Computed values

Compound, Case, Functional, Remark, Result
amorphous ternary oxide containing gallium and zinc in a mole ratio of 5 to 1, "Ga atom (neighbours O at 1.79, 1.83 and 1.83 Å; H at 1.59 Å; nearest metal Ga at 3.08 Å; 1.59 Å from the defect) at an O vacancy with two H 2.7 and 4.2 Å away (charge +2; as one H on metal and a hydroxyl; the missing O was bonded to 3 Ga; the metals nearest to the vacant site are Ga at 2.0 Å, Ga at 2.1 Å, Ga at 2.4 Å, Ga at 2.8 Å and Ga at 3.4 Å)", LAK on r2SCAN geometries, such values missed their lab check; a learned potential made the glass, ⁷¹Ga quadrupole coupling C_Q (eQV_zz/h) 13.4 MHz; asymmetry parameter η of the electric field gradient tensor 0.49
amorphous In-Ga oxide (In:Ga = 1:5), "Ga atom (bonded to 4 O; 2.76 Å from the defect) at an O vacancy (charge 0; the missing O was bonded to 4 Ga; nearest metals Ga at 1.9 Å, Ga at 1.9 Å, Ga at 2.4 Å, Ga at 2.8 Å and Ga at 3.1 Å)", r2SCAN, such values missed their lab check; a learned potential made the glass; includes a lasting rearrangement of the glass, ⁷¹Ga quadrupole coupling C_Q (eQV_zz/h) -11.0 MHz; asymmetry parameter η of the electric field gradient tensor 0.74
amorphous In-Ga-Zn oxide (In:Ga:Zn = 2:3:1), "Ga atom (neighbours O at 1.82, 1.82, 1.82 and 1.91 Å; nearest metal Zn at 3.04 Å; 2.25 Å from the defect) at an O vacancy (charge +2; the missing O was bonded to 2 In, 1 Ga and 1 Zn; nearest metals In at 2.1 Å, Ga at 2.2 Å, In at 2.3 Å, Zn at 2.6 Å and In at 3.2 Å)", HSE06 on r2SCAN geometries, "such values missed their lab check; a learned potential made the glass; the sign means little, as η is near 1", ⁷¹Ga quadrupole coupling C_Q (eQV_zz/h) 23.8 MHz; asymmetry parameter η of the electric field gradient tensor 0.97
amorphous ternary oxide containing gallium and zinc in a mole ratio of 1 to 1, "Ga atom (bonded to 4 O; 3.58 Å from the defect) at an O vacancy (charge 0; the missing O was bonded to 2 Ga and 1 Zn; nearest metals Ga at 1.5 Å, Ga at 1.7 Å, Ga at 3.5 Å, Ga at 3.6 Å and Zn at 3.6 Å)", r2SCAN, such values missed their lab check; a learned potential made the glass; includes a lasting rearrangement of the glass, ⁷¹Ga quadrupole coupling C_Q (eQV_zz/h) 9.5 MHz; asymmetry parameter η of the electric field gradient tensor 0.53
amorphous indium gallium zinc oxide with an atomic ratio of In:Ga:Zn = 1:2:1, "Ga atom (bonded to 4 O at 1.83 to 1.90 Å), quenched sample no. 6, free of defects", r2SCAN with semicore states, such values missed their lab check; a learned potential made the glass, ⁷¹Ga quadrupole coupling C_Q (eQV_zz/h) 15.7 MHz
amorphous ternary oxide containing indium and gallium in a mole ratio of 1 to 2, "Ga atom (bonded to 4 O at 1.77 to 1.89 Å), quenched sample no. 5, free of defects", LAK on r2SCAN geometries, "such values missed their lab check; a learned potential made the glass; the sign means little, as η is near 1", ⁷¹Ga quadrupole coupling C_Q (eQV_zz/h) -22.0 MHz
amorphous In-Ga-Zn oxide (In:Ga:Zn = 1:4:1), "Ga atom (bonded to 4 O at 1.83 to 1.87 Å) (the highest in coupling of 3 such), defect-free, quenched sample 6", r2SCAN with semicore states, "such values missed their lab check; a learned potential made the glass; the sign means little, as η is near 1", ⁷¹Ga quadrupole coupling C_Q (eQV_zz/h) 9.8 MHz
amorphous indium gallium zinc oxide with an atomic ratio of In:Ga:Zn = 1:3:6, "Ga atom (bonded to 5 O at 1.89 to 1.97 Å), quenched sample no. 5, free of defects", LAK on r2SCAN geometries, such values missed their lab check; a learned potential made the glass, ⁷¹Ga quadrupole coupling C_Q (eQV_zz/h) -13.4 MHz
amorphous ternary oxide containing gallium and zinc in a mole ratio of 2 to 1, "Ga atom (bonded to 4 O at 1.82 to 1.93 Å), quenched sample no. 4, free of defects", LAK on r2SCAN geometries, such values missed their lab check; a learned potential made the glass, ⁷¹Ga quadrupole coupling C_Q (eQV_zz/h) -23.1 MHz
amorphous indium gallium zinc oxide with an atomic ratio of In:Ga:Zn = 1:3:2, "Ga atom (bonded to 4 O; 3.70 Å from the defect) at an O vacancy with one H 2.6 Å away (charge -1; as H on metal; the missing O was bonded to 1 Ga and 3 Zn; the metals nearest to the vacant site are Ga at 1.5 Å, Zn at 1.7 Å, Zn at 1.8 Å, Zn at 3.0 Å and Ga at 3.3 Å)", r2SCAN, "such values missed their lab check; a learned potential made the glass; metals trap two of the electrons, and in HSE06 such forms are almost never as stable as charge +1", ⁷¹Ga quadrupole coupling C_Q (eQV_zz/h) -17.9 MHz; asymmetry parameter η of the electric field gradient tensor 0.81
Ga2O3 in the amorphous phase, "Ga atom (with a share of the trapped electrons; neighbours O at 1.92, 1.95 and 1.97 Å; H at 1.95 Å; nearest metal Ga at 2.48 Å; 1.46 Å from the defect) at an O vacancy holding one H (charge -1; as H on metal; the missing O was bonded to 3 Ga; nearest metals Ga at 1.5 Å, Ga at 1.8 Å, Ga at 2.2 Å, Ga at 3.3 Å and Ga at 3.4 Å)", LAK on r2SCAN geometries, such values missed their lab check; a learned potential made the glass; metals trap two of the electrons, ⁷¹Ga quadrupole coupling C_Q (eQV_zz/h) -24.8 MHz; asymmetry parameter η of the electric field gradient tensor 0.44
amorphous ternary oxide containing gallium and zinc in a mole ratio of 1 to 5, "Ga atom (bonded to 4 O at 1.82 to 1.89 Å) (the higher in coupling of 2 such), quenched sample no. 5, free of defects", LAK on r2SCAN geometries, such values missed their lab check; a learned potential made the glass, ⁷¹Ga quadrupole coupling C_Q (eQV_zz/h) -13.1 MHz